First-principles data

TASK gives a regular Si-Si bond with added 2 F near the interface of SiO2 on relaxed Si0.5Ge0.5(001) (0.7 Å into the Si0.5Ge0.5 from interface 2) (remark: one site in one model; one charge is only metastable; the same calculation in HSE06 missed its lab check) a Fermi level position above the Si0.5Ge0.5 VBM where the stable charge state changes between +2 and 0 of -0.90 eV.